1. Sc2AuGa in P4/mmm: r2SCAN Im ε_inter at ħω = 3 eV 12, Im ε_inter at ħω = 5 eV 9.1
2. Hf4NbN5 in I4/m: r2SCAN Im ε_inter at ħω = 0.5 eV 22, Im ε_inter at ħω = 0.75 eV 35, Im ε_inter at ħω = 1 eV 26, Im ε_inter at ħω = 1.25 eV 72, Im ε_inter at ħω = 1.5 eV 35, Im ε_inter at ħω = 2 eV 9.8